First-principles data

We ran HSE06 (partly with r²SCAN force constants) + T-matrix and Boltzmann transport on a barium dopant on an indium site (Ba_In) in ZnInGaO4 (R3m) (ordered model, charge -1, no free-carrier scattering, 1e20 defects/cm³, averaged over directions) (remark: the same calculation in r2SCAN missed its lab check on dopants that give free carriers; the real, disordered material conducts heat much less well) and found that its κ_lat at 300 K with the defects modeled as pure mass disorder is 24.4 W/(m K).
We ran PBEsol (partly with r²SCAN force constants) + T-matrix and Boltzmann transport on a cobalt dopant on an indium site (Co_In) in zinc-blende InAs (charge -1, 3 unpaired electrons, no free-carrier scattering, 1e20 defects/cm³) (remark: the same calculation in r2SCAN missed its lab check on dopants that give free carriers; the defect's scattering is probably a little low; leaves out scattering by the defect's spin or reorientation; the host's gap nearly or wholly closes in this functional) and found that its 300 K lattice thermal conductivity with phonon MFPs boundary-limited to 20 nm is 2.70 W/(m K), its 300 K lattice thermal conductivity with phonon MFPs boundary-limited to 100 nm is 5.39 W/(m K) and its 300 K lattice thermal conductivity with phonon MFPs boundary-limited to 1000 nm is 10.3 W/(m K).
We ran HSE06 (partly with r²SCAN force constants) + T-matrix and Boltzmann transport on cobalt at a substitutional site (Co_Ge) in Ge-I (neutral, 1 unpaired electron) (remark: the same calculation in r2SCAN missed its lab check; leaves out scattering by the defect's spin or reorientation; from a small supercell, whose images affect the defect strongly) and found that its lattice thermal conductivity at 300 K for a defect concentration of 1 × 10¹⁷ cm⁻³ is 66.3 W/(m K), its phonon heat conductivity for 1 × 10¹⁸ defects per cubic centimetre at 300 K is 64.9 W/(m K), its phonon thermal conductivity at 300 K and a defect density of 1 × 10¹⁹ cm⁻³ is 56.6 W/(m K), its lattice thermal conductivity (LTC) with 1 × 10^20 defects/cm^3 at T = 300 K is 33.9 W/(m K) and its κ_lat(300 K) at a defect concentration of 1×10²¹ cm⁻³ is 12.8 W/(m K).
We ran HSE06 (partly with r²SCAN force constants) + T-matrix and Boltzmann transport on a rhodium dopant on a silicon site (Rh_Si) in beta-Si3N4 (charge +1, no free-carrier scattering, averaged over directions) (remark: the same calculation in r2SCAN missed its lab check on dopants that give free carriers; the defect's scattering is probably a little low; may not be converged in the phonon mesh; this method makes the pure crystal's conductivity far too high) and found that its lattice thermal conductivity at 300 K for a defect concentration of 1 × 10¹⁷ cm⁻³ is 203 W/(m K), its phonon heat conductivity for 1 × 10¹⁸ defects per cubic centimetre at 300 K is 193 W/(m K), its phonon thermal conductivity at 300 K and a defect density of 1 × 10¹⁹ cm⁻³ is 142 W/(m K) and its lattice thermal conductivity (LTC) with 1 × 10^20 defects/cm^3 at T = 300 K is 62.4 W/(m K).
When a rhodium dopant on a gallium site (Rh_Ga) in β-Ga2O3 (octahedral Ga site, neutral, 1e20 defects/cm³, axes b < c < a) is calculated with HSE06 (partly with r²SCAN force constants) + T-matrix and Boltzmann transport (remark: the same calculation in r2SCAN missed its lab check), the κL along a at 300 K is 12.0 W/(m K), the b-axis lattice thermal conductivity κ_lat at 300 K is 19.2 W/(m K) and the lattice contribution to the thermal conductivity normal to both the a and b axes at 300 K is 16.1 W/(m K).
When a calcium dopant on an indium site (Ca_In) in cubic In2O3 (C2-symmetric In site, charge +1, no free-carrier scattering, 1e20 defects/cm³) is calculated with r²SCAN + T-matrix and Boltzmann transport (remark: this method missed its lab check on dopants that give free carriers), the κ_lat at 300 K with the defects modeled as pure mass disorder is 13.0 W/(m K).
We ran HSE06 (partly with r²SCAN force constants) + T-matrix and Boltzmann transport on a cerium dopant on a gallium site (Ce_Ga) in wurtzite GaN (P63mc) (charge +1, no free-carrier scattering, 1e20 defects/cm³, averaged over directions) (remark: the same calculation in r2SCAN missed its lab check on dopants that give free carriers; the defect's scattering is probably a little low) and found that its phonon thermal conductivity at 300 K with defect-induced force-constant changes but no mass difference is 109 W/(m K).
We ran HSE06 (partly with r²SCAN force constants) + T-matrix and Boltzmann transport on molybdenum at an interstitial site (Mo_i) in c-BN (neutral) (remark: the same calculation in r2SCAN missed its lab check; from a small supercell, whose images affect the defect strongly) and found that its lattice thermal conductivity at 300 K for a defect concentration of 1 × 10¹⁷ cm⁻³ is 894 W/(m K), its phonon heat conductivity for 1 × 10¹⁸ defects per cubic centimetre at 300 K is 816 W/(m K), its phonon thermal conductivity at 300 K and a defect density of 1 × 10¹⁹ cm⁻³ is 519 W/(m K) and its lattice thermal conductivity (LTC) with 1 × 10^20 defects/cm^3 at T = 300 K is 176 W/(m K).